{"formula": "β-HgS", "sg": "F-43m", "case": "on the lattice of CdS", "xc": "DFT-r2SCAN", "B_0 [GPa]": 69, "expt.": "unstrained HgS (phase not stated): bulk modulus 68.6 GPa"}